| Crystal | Symmetry | Case | Functional | Result |
|---|---|---|---|---|
| MnCo2FeN | P4/mmm | - | PBEsol | density of states within about 0.2 eV of the Fermi energy 0.849 states/eV per atom; degree of spin polarisation around E$_{F}$ -5.89 %; G$_{H}$ 125.3 GPa; Hill-averaged Young's modulus 320.3 GPa; elastic constant C$_{11}$ 421.6 GPa; elastic constant C$_{12}$ 158.2 GPa |
| MnPd$_{2}$Ga | Fm$\bar{3}$m, cubic | - | HSE06 | density of states within about 0.2 eV of the Fermi energy 0.347 states/eV per atom; degree of spin polarisation around E$_{F}$ -13.40 %; largest atomic spin magnetic moment 4.432 μB |
| AgCu$_{2}$Al | I$\bar{4}$m2, tetragonal | - | PBEsol | density of states within about 0.2 eV of the Fermi energy 0.310 states/eV per atom; mean Fermi speed 9.778 10⁵ m/s; G$_{H}$ 31.33 GPa; Hill-averaged Young's modulus 87.46 GPa; elastic constant C$_{11}$ 154.3 GPa; elastic constant C$_{12}$ 149.4 GPa |
| AuRh3 | P-6m2 | on the lattice of IrRh3 | v2-sregTM | density of states within about 0.2 eV of the Fermi energy 1.579 states/eV per atom; mean Fermi speed 3.041 10⁵ m/s |
| Co$_{3}$NiGeSi$_{3}$ | R3, rhombohedral | - | optB86b-vdW | density of states within about 0.2 eV of the Fermi energy 0.394 states/eV per atom |
| VZrCN | R3m, rhombohedral | - | HSE06 | density of states within about 0.2 eV of the Fermi energy 0.320 states/eV per atom; mean Fermi speed 5.298 10⁵ m/s; G$_{H}$ 186.2 GPa; Hill-averaged Young's modulus 459.1 GPa; elastic constant C$_{11}$ 519.3 GPa; elastic constant C$_{12}$ 161.7 GPa |
| MgTa$_{2}$Zr | P4mm, tetragonal | - | LDA | density of states within about 0.2 eV of the Fermi energy 0.971 states/eV per atom |
| VMo$_{3}$N$_{4}$ | P$\bar{6}$m2, hexagonal | +2.4% shear strain between [0001] and [1-100] | r²SCAN+SOC | density of states within about 0.2 eV of the Fermi energy 0.348 states/eV per atom; E(ε) − E(0) 4.196 meV/atom; shear stress 5.848 GPa |
| HfZrMoIr | P4mm | - | vdW-DF2 | density of states within about 0.2 eV of the Fermi energy 0.888 states/eV per atom; mean Fermi speed 3.114 10⁵ m/s |
| Heusler MnRh$_{2}$Al | - | - | HSE06 | density of states within about 0.2 eV of the Fermi energy 0.279 states/eV per atom; degree of spin polarisation around E$_{F}$ 8.40 %; largest atomic spin magnetic moment 4.199 μB |
| TiV2Sn | Ama2 | - | HSE06 | density of states within about 0.2 eV of the Fermi energy 1.015 states/eV per atom |
| NbWAu$_{2}$ | Pmmm, orthorhombic | - | AM05 | density of states within about 0.2 eV of the Fermi energy 0.863 states/eV per atom; mean Fermi speed 4.484 10⁵ m/s |